compound; space group; theory; remark; formation energy [eV per atom]; observed
WNb2B6; R-3m; optB88-vdW; -; -0.47; -
Mo2NbSe2Te4; P-6m2; r2SCAN; doubtful: it includes the strain energy of another functional's geometry; -0.52; -
MgAlInSe4; Imma; PET-OMAD-S (machine-learned potential); -; -0.82; -
NiAg7; Fm-3m; SCAN; doubtful: it includes the strain energy of another functional's geometry; 0.12; -
SnPbSSe; Cm; MACE-MPA-0 (machine-learned potential); -; -0.47; -
TiSi4C5; I-4; PET-MAD-S 1.6 (machine-learned potential); -; -0.28; -
Ti3Zr3Si2P; P-62m; r2SCAN+SOC; -; -1.02; -
ordered VI0.25Br1.75; P3m1; rVV10; not the ground state; -1.05; -
Ti4AuAsC2; P-6m2; LDA; -; -0.86; -
ZnLa2Ca; P4/mmm; MS-PBEl; -; -0.13; -
LaTiNi2Ge2; P-3m1; HSE06; -; -0.82; -
diyttrium trisulfide (Y2S3); P-3m1; r2SCAN; -; -2.31; Y2S3 (P21/m): formation enthalpy -1180 kJ/mol (298 K)
InAlSSe2; Cc; BEEF-vdW; -; -0.75; -
Re3Ta; P2/m; PET-MAD-S 1.6 (machine-learned potential); -; -0.05; -
Mg3Ni2Cu; Cmmm; PBEsol; -; -0.08; -
SnSrSSe; P4/mmm; PBEsol; -; -1.27; -
Sc4CSe3; Cmmm; MACE-MPA-0 (machine-learned potential); -; -1.43; -
Al3AgBa; I4mm; optB88-vdW; -; -0.35; -
ordered CaMg2Te1.5S1.5; C2/m; PET-OMAD-S (machine-learned potential); -; -1.33; -
In3B4P6As; R3m; PET-OMat-S (machine-learned potential); -; 0.10; -
Ti3RuCN; Amm2; SOGGA; -; -0.82; -
Al3Ga4N5As2; Cm; PET-MAD-S 1.6 (machine-learned potential); -; -0.62; -
ZnCd3S2Se2; R3m; r2SCAN+rVV10; -; -0.69; -
Hg3SSeTe; Imm2; rev-vdW-DF2; -; -0.11; -
Co2CaO6; P-31m; HSE06; -; -1.09; -
AgInS2O8; C2/m; rSCAN; doubtful: it includes the strain energy of another functional's geometry; -1.48; -
BiAlPAs; R3m; AM05; doubtful: it includes the strain energy of another functional's geometry; -0.01; -
LaTlO3; P63/mmc; r2SCAN; -; -2.27; -
Ga6P5As; Pmm2; LAK; doubtful: it includes the strain energy of another functional's geometry; -0.55; -
Cd5HgS4Se2; P-3m1; r2SCAN+SOC; -; -0.59; -
PbTl2HgBr4; C2/m; r2SCAN; -; -0.97; -
LaZnSi3; I-4m2; LDA; -; -0.26; -